First-principles data

crystal	system	method	remark	log10 of the net turnover frequency in s⁻¹ at 150 °C, neglecting competing reactions	log10 of the net turnover frequency in s⁻¹ at 250 °C, neglecting competing reactions	log10 of the net turnover frequency in s⁻¹ at 350 °C, neglecting competing reactions	log10 of the net turnover frequency in s⁻¹ at 450 °C, neglecting competing reactions
methyl-functionalized amorphous SiO2 (model of SiOCH) with 2.8 Si-CH3/nm² and 1.4 OH/nm²	reaction O-H* + SiH2(NEt2)2 → O-SiH(NEt2)2* + H2 (SiH2(NEt2)2 = bis(diethylamino)silane), 1.45 nm² cell, gas at 10 Pa	transition-state theory on HSE06-D3(BJ)//r2SCAN+rVV10	r2SCAN+rVV10 missed its lab check on sticking probabilities; one patch of a glass that a learned potential made; the slab may have a lower form; with estimated vibrations	-9.5	-8.3	-7.6	-7.0